Computed values

Crystal & System & Method & Remark & Bond dissociation energy at 0 K [eV] \\
\hline
gas-phase dissociation BF3(py) → BF2(py) + F & py: pyridine & ωB97M-V//ωB97X-D3(BJ) & not checked against measurements & 5.75 \\
SiH$_{2}$(SH) → SiH(SH) + H (gas phase) & - & CCSD(T)//ωB97X-D3(BJ) & not checked against measurements & 2.27 \\
the gas-phase dissociation AlOCl → AlCl + O & - & PBE0-D3(BJ)//ωB97X-D3(BJ) & not checked against measurements & 4.15 \\
gas-phase dissociation GeMeI2 → GeMeI + I & - & PBE0-D3(BJ)//ωB97X-D3(BJ) & not checked against measurements & 1.64 \\